| crystal | space group | system | theory | remark | result |
|---|---|---|---|---|---|
| monoclinic FeKSSe | P2 | neutral K vacancy (VK) (site 1 of 2), 48-atom supercell | r2SCAN | doubtful | net spin moment of the cell 0.086 μB; largest spin moment on one atom 3.336 μB |
| trigonal MgS3Sr2 | P-3m1 | neutral Cu in an interstitial position (Cu(i)), 24-atom supercell | HSE06 | doubtful | net spin moment of the cell 0.000 μB; largest spin moment on one atom 0.000 μB |
| rhombohedral Al7As2P5 | R3m | neutral As vacancy (VAs) (site 1 of 2), 56-atom supercell | LAK | doubtful | net spin moment of the cell 1 μB |
| rhombohedral barium bismuthate | - | Co atom occupying a Bi lattice site (CoBi) (site 2 of 2), 1 out of 6 | r2SCAN+rVV10 | doubtful: the moment doesn't fit the electron count, so bands are partly filled on this k-mesh | net spin moment of the cell 3.059 μB; largest spin moment on one atom 2.626 μB |
| AlN3Ti4 MAX phase | - | S atom occupying a N lattice site (SN) (site 2 of 2), 4.17% S-doped | TM | doubtful: the moment doesn't fit the electron count, so bands are partly filled on this k-mesh | net spin moment of the cell 0.723 μB; largest spin moment on one atom 0.055 μB |
| Cu2ZnSnSe4 | I-42m | Ru substituting for Cu, 1 in 8 | r2SCAN | - | net spin moment of the cell 2.916 μB; largest spin moment on one atom 1.876 μB |
| trigonal ordered Ga0.5Al0.5Te0.375Se0.625 | P3m1 | P atom occupying a Se lattice site (PSe) (site 2 of 5), 1 out of 20 | HSE06+D3(BJ) | doubtful | net spin moment of the cell 1 μB; largest spin moment on one atom 0.192 μB |
| α-cristobalite germanium dioxide | - | Cu atom occupying a Ge lattice site (CuGe), 1 out of 8 | PBEsol+U | - | net spin moment of the cell 3 μB; largest spin moment on one atom 0.986 μB |
| tetragonal AlGaS4Sr | P4/nbm | Hg atom occupying an Al lattice site (HgAl), 1 out of 4 | r2SCAN+rVV10 | - | net spin moment of the cell 1 μB; largest spin moment on one atom 0.134 μB |
| B20 GeRu | P213 | Cl atom occupying a Ge lattice site (ClGe), 1 out of 16 | SOGGA | doubtful | net spin moment of the cell 0.319 μB; largest spin moment on one atom 0.047 μB |
| cubic B3N6NaSr4 | Im-3m | neutral Sr vacancy (VSr), 28-atom supercell | r2SCAN+rVV10 | - | net spin moment of the cell 1.955 μB; largest spin moment on one atom 0.149 μB |
| FeNb2S6 | - | P atom occupying a S lattice site (PS) (site 1 of 3) in a sheet, 1 out of 18 | HSEsol | doubtful: the cell's symmetry or starting geometry may have kept it from a lower structure | net spin moment of the cell 8.008 μB; largest spin moment on one atom 2.954 μB |
| trigonal barium titanium selenide | P3m1 | As atom occupying a Se lattice site (AsSe) (9-fold site), 16.7% As-doped | WC | doubtful | net spin moment of the cell 0.282 μB; largest spin moment on one atom 0.089 μB |
| tetragonal silicon disulfide | I-42d | Nb atom occupying a Si lattice site (NbSi), 1 out of 8 | mBEEF | - | net spin moment of the cell 0.999 μB; largest spin moment on one atom 0.728 μB |
| rhombohedral AlCr3Mn2Se8 | R-3m | neutral Mn antisite on the Cr site (MnCr), 28-atom supercell | r2SCAN | - | net spin moment of the cell 39 μB; largest spin moment on one atom 4.367 μB |
| Sr4IrO6 | R-3c | V substituting for Ir, 1 in 4 | r2SCAN | - | net spin moment of the cell 2 μB; largest spin moment on one atom 0.457 μB |
| cubic O8SiSn6 | F-43m | Mn atom occupying a Sn lattice site (MnSn), 8.33% Mn-doped | mTASK | - | net spin moment of the cell 5 μB; largest spin moment on one atom 4.616 μB |
| rhombohedral BaCr2O8Zn | R-3 | neutral Ba vacancy (VBa), 48-atom supercell | SCAN+rVV10 | - | net spin moment of the cell 2 μB; largest spin moment on one atom 0.135 μB |
| rhombohedral Al6C3N2 | R-3m | Cu atom occupying an Al lattice site (CuAl) (next to 3 C), 4.17% Cu-doped | r2SCAN+D3(BJ)-ATM | doubtful: the moment doesn't fit the electron count, so bands are partly filled on this k-mesh | net spin moment of the cell 0.875 μB; largest spin moment on one atom 0.195 μB |
| ferroelectric orthorhombic zirconia | - | Re atom occupying a Zr lattice site (ReZr), 1 out of 8 | rMS-RPBEl | - | net spin moment of the cell 3 μB |
| ScGe2TaO8 | I-4m2 | neutral Ge vacancy (site 1 of 2), 24-atom cell | LDA | - | net spin moment of the cell 4 μB |
| trigonal ordered AgIn0.5Ga0.5O2 | P-3m1 | P atom occupying an O lattice site (PO) (next to 1 Ag and 3 Ga), 1 out of 16 | PBEsol+D3(BJ) | doubtful | net spin moment of the cell 0.375 μB; largest spin moment on one atom 0.155 μB |
| hexagonal CuKSe | P63/mmc | neutral K interstitial (K(i)), 24-atom supercell | r2SCAN | doubtful | net spin moment of the cell 0.099 μB; largest spin moment on one atom 0.005 μB |
| orthorhombic silica | Ibam | Bi atom occupying a Si lattice site (BiSi) (site 1 of 2), 1 out of 12 | PBEsol | - | net spin moment of the cell 1 μB; largest spin moment on one atom 0.226 μB |